[HSE06] interstitial C near the interface of SiO2 on 4H-SiC(11-20), 0.9 Å into the amorphous SiO2 from interface 1, bonded to 1 C + 2 Si at charge +2, bonded to 1 C + 2 Si at charge -2 (remark: one site in one model; its depth differs with its charge; this method missed its lab check; includes rebonding): vertical level above valence band of 4H-SiC (charge +2 to +1) = 1.69 eV, relaxation energy after the vertical transition (charge +2 to +1) = 1.54 eV, mass-weighted displacement ΔQ between the charge states (+2/+1) = 3.2 amu^½ Å